Calculated properties

compound; space group; case; method; remark; result
Ni thermal ALD on the Ni(111) surface with Ni(acac)2 as the precursor and SiH₄ as the co-reactant; -; doses: 10 Pa for 2 s then 100 Pa for 10 s, with 5 s purges, acac: acetylacetonate; a mean-field microkinetic model on rev-vdW-DF2 (worse than guessing on published processes); "this model missed its lab check; may miss an oxide, with no Hubbard U; the model has no sink for the precursor's carbon, so any that stays limits growth; no growth of Ni, with solid Si favoured; that may be false, as this functional puts deposition too far uphill"; "net growth per cycle (GPC) of Ni at 100 °C 0.00 atoms/nm²; net growth per cycle (GPC) of Ni at 200 °C 0.00 atoms/nm²; net growth per cycle (GPC) of Ni at 300 °C 0.00 atoms/nm²; net growth per cycle (GPC) of Ni at 400 °C 0.00 atoms/nm²"
cubic RuTi; #221; substitutional Rh on the Ru site (RhRu); RPBE on r2SCAN geometries; not checked against measurements; heat of solution of rhodium (references: bulk Rh and bulk Ru) -0.06 eV
a Si dangling bond (backed by three O) with Sb in place of the Si near the interface of SiO2 on Si0.5Ge0.5(001) strained to Si; -; 3.2 Å into the amorphous SiO2 from interface 2; HSE06; "one site in one model; not checked against measurements"; passivation reaction energy (negative if exothermic) exchanging atoms with rhombohedral Sb and Si (Fermi level at mid-gap of Si0.5Ge0.5) 1.46 eV
one Rh atom filling a single Ir vacancy 4.4 Å beneath the Al/Ir-terminated (110) facet of IrAl; -; -; rev-vdW-DF2; this method missed its lab check on pure metals; substitutional formation energy E_form (Rh supplied by solid rhodium, Ir removed to solid iridium) -0.25 eV
Ni(PF₃)₄ on Ni/Si-terminated NiSi(111) with 2.6 preadsorbed N(CH₃)₂ per nm²; -; 1.54 nm² surface supercell; rev-vdW-DF2; this method missed its lab check on clean surfaces; "ΔE_ads (negative for stable adsorption) -0.48 eV; ΔE_ads relative to the clean surface (positive = weaker adsorption) 0.05 eV"
amorphous ternary oxide containing indium and zinc in a mole ratio of 1 to 5; -; "O atom (bonded to 4 Zn; 3.09 Å from the defect) at an O vacancy with one H 2.2 Å away (charge -1; as H on metal; the missing O was bonded to 4 Zn; the metals nearest to the vacant site are Zn at 1.6 Å, Zn at 1.6 Å, Zn at 1.9 Å, Zn at 2.3 Å and Zn at 3.4 Å)"; r2SCAN; "such values missed their lab check; a learned potential made the glass; it may ionize in a larger cell; metals trap two of the electrons, and in HSE06 such forms are almost never as stable as charge +1"; "oxygen-17 quadrupolar coupling C_Q 1.79 MHz; asymmetry parameter η of the electric field gradient tensor 0.67"
slab model of the monoclinic HfO₂ (1̄11) surface (P21/c, free-standing, 6 cation layers); -; with 2 H2O taken up on each face, doped with 1 Si for Hf per 44 Å² cell, dopants in the outermost cation layer; PBEsol on r2SCAN+rVV10 geometries; "not checked against measurements; includes a lasting rearrangement of the host"; energy of solution of silicon from α-cristobalite, releasing monoclinic HfO₂ 0.731 eV per Si
hydroxylated wurtzite ZnO(101̄0), with 3.0 terminal OH, 3.0 bridging OH and 3.0 H₂O per nm² of surface; -; "C atom (in C4H13N2Si; bonded to 3 H and N; one of 4 alike) of the adsorbed product of the step O-H* + SiH(NMe2)3 → O-SiH(NMe2)2* + HNMe2, areal coverage of 0.75 per square nanometer"; PBEsol ΔSCF on r2SCAN+rVV10 geometries; "not checked against measurements; the product may have lower forms"; C 1s core-level shift relative to C bonded to 3 H and N in gas-phase SiH(NMe2)3 -0.82 eV
h-boron nitride; -; substitutional Be on the B site (BeB), M_tot = 1 μ_B at q = 0, M_tot = 0 μ_B at q = -1; HISS + one-dimensional multiphonon theory with HSE06 coupling; "from an extrapolated curve; near or past the s-wave limit, so it only shows fast capture; such values missed their lab check badly, and real capture can be far faster"; hole-capture cross section of the -1 charge state at 300 K, direct multiphonon process 2.5e-13 cm²
second intermediate in the aqueous cleavage of the Si-N bond of SiF3-N(SiH3)2 (a cluster model of silicon nitride) by water (helped by acetic acid); -; "3 further explicit waters, etchant at 1 mol/L, associative path; at this point: adduct"; B3LYP-D4/C-PCM; -; "r(Si–N_leaving) 1.741 Å; new-bond length d(Si–O) 1.674 Å; angle between the newly bound group and the leaving group at the reaction center 123 deg"
Ru(0001) (clean surface); -; C atom (bonded to 3 H and C, and to Ru of the surface) of intact adsorbed Mo(NtBu)2(NMe2)2, areal coverage of 0.63 per square nanometer; r2SCAN on r2SCAN+rVV10 geometries; partly dissociated, with a bond stretched by over 18%; "Bader charge on C in the ground state -0.08 e; q_Bader(C) with the core hole (hole charge included) -1.12 e; Bader electrons gained by the adsorbate upon core-hole creation (overestimates the charge transfer) 0.57"
zinc-blende Si₀.₅Ge₀.₅; -; substitutional Pd on the Si site (PdSi), an ordered alloy, charge -1, spin 1/2, about C1 symmetry, nucleus: Si with 4 Ge at 2.40 to 2.41 Å, 3.79 Å from the atom with the most spin; DD-PBE0 on HSE06 geometries; "not the lowest state that a search found; the ground state is unsure; sensitive to the k-mesh; rough, as it's sensitive to the k-mesh; the isotropic part lacks core polarization"; "²⁹Si Fermi contact term -33.0 MHz; silicon-29 dipolar hyperfine coupling constant (A∥ − A_iso)/2 -4.05 MHz"